DFT results

Q: What does r2SCAN+rVV10//rev-vdW-DF2 give for solid Hf(C15H28N3)(NMe2)3 (C15H28N3 has SMILES CN(C)C(=NC1CCCCC1)[N-]C1CCCCC1) (molecular crystal, space group P21/c, Z = 4 in the primitive cell, hypothetical structure based on the Ti analogue) (remark: the same calculation in rev-vdW-DF2 missed its lab check on differences between like compounds)?
A: The static sublimation energy (no vibrations) is 152.6 kJ/mol and the sublimation enthalpy at 298 K (estimated as the static energy minus 2RT) is 147.7 kJ/mol.

Task: estimate the PBE0-D4//rev-vdW-DF2 result for solid Fe(C17H23)2 (C17H23 has SMILES CC(C)(C)c1c[c-](C(C)(C)C)c2ccccc12) (P21/c phase, molecular solid, 4 formula units in each primitive cell) (remark: the same calculation in rev-vdW-DF2 missed its lab check on differences between like compounds).
Answer: static sublimation energy (no vibrations) 125.1 kJ/mol, sublimation enthalpy at 298 K (estimated as the static energy minus 2RT) 120.2 kJ/mol and D4 dispersion part of the static sublimation energy 153.3 kJ/mol

Q: What does rev-vdW-DF2 give for solid Ti(C9H15N2)(C5H5)Cl2 (C9H15N2 has SMILES CC(C)c1cc(C(C)C)[n-]n1) (P21/c phase, molecular solid, 12 formula units in each primitive cell) (remark: this method missed its lab check on differences between like compounds; this functional's sublimation energies depend on the pseudopotentials)?
A: The static sublimation energy (no vibrations) is 128.9 kJ/mol, the sublimation enthalpy at 298 K (estimated as the static energy minus 2RT) is 123.9 kJ/mol, the energy to separate the crystal into unrelaxed molecules is 138.7 kJ/mol and the energy change of a free molecule on relaxing from its shape in the crystal is -9.8 kJ/mol.

Task: estimate the PBE0-D4//rev-vdW-DF2 result for the sublimation In2(C4H11OSi)2(CH2SiMe3)4(s) → In2(C4H11OSi)2(CH2SiMe3)4(g) (C4H11OSi has SMILES C[Si](C)(C)C[O-], CH2SiMe3 has SMILES C[Si](C)(C)[CH2-]) (molecular crystal, space group P1̄, Z = 2 in the primitive cell, hypothetical structure based on the Ga analogue) (remark: the same calculation in rev-vdW-DF2 missed its lab check on differences between like compounds).
Answer: static sublimation energy (no vibrations) 148.0 kJ/mol, sublimation enthalpy at 298 K 144.3 kJ/mol and D4 dispersion part of the static sublimation energy 187.3 kJ/mol

Task: estimate the r2SCAN+rVV10//rev-vdW-DF2 result for solid Pr(phen)(S2CNEt2)3 (molecular crystal, space group P21/c, 4 formula units per primitive cell) (remark: the same calculation in rev-vdW-DF2 missed its lab check on differences between like compounds).
Answer: static sublimation energy (no vibrations) 271.0 kJ/mol and sublimation enthalpy at 298 K (estimated as the static energy minus 2RT) 266.0 kJ/mol

Q: What does r2SCAN-D4//rev-vdW-DF2 give for solid Pb(C9H16NS2)2 (C9H16NS2 has SMILES CCN(C(=S)[S-])C1CCCCC1) (P1̄ phase, molecular solid, 2 formula units in each primitive cell) (remark: the same calculation in rev-vdW-DF2 missed its lab check on differences between like compounds)?
A: The static sublimation energy (no vibrations) is 177.4 kJ/mol, the sublimation enthalpy at 298 K is 175.1 kJ/mol and the D4 dispersion part of the static sublimation energy is 106.4 kJ/mol.

Task: estimate the PBE0-D4//rev-vdW-DF2 result for BNH₃F₃ (solid) (orthorhombic molecular crystal in Pbca with 8 formula units in the unit cell) (remark: the same calculation in rev-vdW-DF2 missed its lab check on differences between like compounds; the molecule's bonding changes as it leaves the crystal).
Answer: static sublimation energy (no vibrations) 117.8 kJ/mol, sublimation enthalpy at 298 K 111.7 kJ/mol and D4 dispersion part of the static sublimation energy 30.2 kJ/mol

Task: estimate the r2SCAN-D4//rev-vdW-DF2 result for solid Co(C7H9N)2(hfac)2 (C7H9N has SMILES CCc1ccncc1) (molecular crystal, P21/c, Z = 2 (primitive cell), ordered model of the disordered structure) (remark: the same calculation in rev-vdW-DF2 missed its lab check on differences between like compounds).
Answer: static sublimation energy (no vibrations) 157.9 kJ/mol, sublimation enthalpy at 298 K (estimated as the static energy minus 2RT) 153.0 kJ/mol and D4 dispersion part of the static sublimation energy 100.4 kJ/mol

Q: What does r2SCAN-D4//rev-vdW-DF2 give for solid Fe(C8H10O4)(CO)3 (C8H10O4 has SMILES C=C(C(=C)C(=O)OC)C(=O)OC) (molecular crystal, space group P21/c, 4 formula units per primitive cell) (remark: the same calculation in rev-vdW-DF2 missed its lab check on differences between like compounds)?
A: The static sublimation energy (no vibrations) is 107.2 kJ/mol, the sublimation enthalpy at 298 K is 101.1 kJ/mol and the D4 dispersion part of the static sublimation energy is 56.9 kJ/mol.

Q: What does r2SCAN-D4//rev-vdW-DF2 give for solid Co(tmeda)(C4H14NSi2)2 (C4H14NSi2 has SMILES C[SiH](C)[N-][SiH](C)C) (P21/c phase, molecular solid, 4 formula units in each primitive cell) (remark: the same calculation in rev-vdW-DF2 missed its lab check on differences between like compounds)?
A: The static sublimation energy (no vibrations) is 125.0 kJ/mol, the sublimation enthalpy at 298 K (estimated as the static energy minus 2RT) is 120.0 kJ/mol and the D4 dispersion part of the static sublimation energy is 83.5 kJ/mol.

Task: estimate the r2SCAN-D4//rev-vdW-DF2 result for the sublimation 1/2 Mg2(hmds)2(C7H12N3)2(s) → MgC13H30N4Si2(g) (C7H12N3 has SMILES C1CN=C2[N-]CCCN2C1) (molecular crystal, space group Pbca, 4 formula units per primitive cell, an ordered model of a disordered crystal) (remark: the same calculation in rev-vdW-DF2 missed its lab check on differences between like compounds).
Answer: static sublimation energy (no vibrations) 191.8 kJ/mol and sublimation enthalpy at 298 K (estimated as the static energy minus 2RT) 186.8 kJ/mol

Task: estimate the r2SCAN-D4//rev-vdW-DF2 result for solid Ir(C9H15O2)3 (C9H15O2 has SMILES CCCCC(C(C)=O)=C(C)[O-]) (molecular crystal, space group P-1, 2 formula units per primitive cell, hypothetical packing copied from the Co analogue) (remark: the same calculation in rev-vdW-DF2 missed its lab check on differences between like compounds).
Answer: static sublimation energy (no vibrations) 179.6 kJ/mol, sublimation enthalpy at 298 K (estimated as the static energy minus 2RT) 174.7 kJ/mol and D4 dispersion part of the static sublimation energy 127.7 kJ/mol